Formula, Space group, System, Functional, Remark, Result
CdHgSeTe, R3m, "neutral point defect Te(Hg), 28-atom supercell", GGA-PBEsol, -, average outward relaxation of the first-neighbor shell around the defect 0.098 Å; largest host-atom relaxation distance 0.198 Å
barium bismuth telluride (Ba8Bi5Te), I-4, "point defect P(Bi) (site 2 of 2), 1-in-10 replacement", r2SCAN+rVV10, -, density of states within about 0.4 eV of the Fermi energy 0.684 states/eV per atom
Pt7Ag5, P2/m, "(100) surface, 17.8 Å film", BLYP, -, work function 4.87 eV
BaMg2AuZn intermetallic, I4mm, "neutral point defect Vac(Mg), 25-atom supercell", r²SCAN, -, density of states within about 0.4 eV of the Fermi energy 0.610 states/eV per atom
TiMo8, I4/mmm, "(100) surface, 9.4 Å film", EAM (force field), -, surface energy 2.54 J/m2
9R-barium ruthenium trioxide, R-3m, "point defect Zn(Ru) (site 2 of 2), 1-in-6 replacement", LDA, doubtful: it includes the strain energy of another functional's geometry, substitution energy E_sub 0.07 eV
zirconium indium nitride (Zr2InN), P63/mmc, -, r²SCAN, -, density of states within about 0.4 eV of the Fermi energy 0.393 states/eV per atom
Zr2Zn3 intermetallic, P4/mbm, "neutral point defect Vac(Zr), 30-atom supercell", v2-sregTM, -, density of states within about 0.4 eV of the Fermi energy 0.668 states/eV per atom